Calculations on lead zirconium titanium oxide (Pb$_{5}$Zr$_{3}$Ti$_{2}$O$_{15}$) (No. 160) (+1.2% equibiaxial strain in (0001)) with DFT-LDA yield an electron effective mass of 0.72 m_e.

Calculations on strontium titanium tin oxide (Sr$_{3}$Ti$_{2}$SnO$_{9}$) (No. 123) (uniaxial [001] strain of -1.6%) with DFT (PBEsol) yield an electron effective mass of 0.61 m_e.

With DFT (PBEsol), we obtain for Na2Zn2CSe (P4mm) (+2.4% uniaxial strain along [001], other dimensions held) an electron effective mass of 0.12 m_e.

With PBE+D4, we obtain for InAl$_{3}$PAs$_{3}$ (No. 6) an electron effective mass of 0.29 m_e.

With DFT (PBE), we obtain for Na3MgYSe4 (P-43m) an electron effective mass of 0.48 m_e.

Calculations on Sn$_{3}$SiO$_{8}$ (No. 10) (at a pressure of 5 GPa) with DFT (PBEsol) yield an electron effective mass of 0.23 m_e.

With DFT (PBE), we obtain for TlGeI$_{3}$ (No. 63) (remark: doubtful) an electron effective mass of 0.33 m_e.

Calculations on Cs2SnCdI6 (P4/m) (-0.75% biaxial strain in the (100) plane) with DFT (PBEsol) (remark: doubtful) yield an electron effective mass of 0.36 m_e.

With r2SCAN+rVV10, we obtain for Ru2GeSi (P21) (remark: doubtful: the gap is so narrow that the bands may be inverted) an electron effective mass of 1.26 m_e.

Calculations on magnesium zinc selenide (Mg$_{3}$ZnSe$_{4}$) (No. 123) with PBE+D3 yield an electron effective mass of 0.24 m_e.

With DFT-LDA, we obtain for a nanosheet of SnSSe (remark: doubtful) an electron effective mass of 0.32 m_e.

Calculations on orthorhombic SnSe (No. 62) (uniaxial [100] strain of +1%) with rev-vdW-DF2 (remark: doubtful: the k-points may have missed a band edge, or a crossing of bands) yield an electron effective mass of 0.22 m_e.